DFT results

Q: What does r2SCAN give for tetragonal intermetallic MnCoZnGa (I-42m)?
A: The Mn 3d PDOS at EF (states/eV/Mn atom) is 0.29, the Co 3d PDOS at EF (states/eV/Co atom) is 0.70, the Zn 3d PDOS at EF (states/eV/Zn atom) is 0.009, the Ga 4s PDOS at EF (states/eV/Ga atom) is 0.025 and the Ga 4p PDOS at EF (states/eV/Ga atom) is 0.20.